According to r2SCAN, 8 N atoms per nm² between two CsCl-type RhAl(110) crystals (listed from the bottom up, close-packed rows parallel) (remark: an idealized interface) has an areal Bader charge density of the N of -15.9 e/nm². At the r2SCAN level, the CsCl-type RuAl(110) / 7.9 N atoms per nm² / CsCl-type RuAl(110) junction (listed from the bottom up, close-packed rows parallel) (remark: an idealized interface; a lower structure may exist) shows an areal Bader charge density of the N of -14.1 e/nm².